Computed values

Q: What does optB86b-vdW on r2SCAN geometries give for Y replacing Ti (YTi) in titanium diboride (P6/mmm) (remark: not checked against measurements; may not be converged with the cell's size)?
A: The solution energy (against bulk Y and bulk Ti) is 2.68 eV.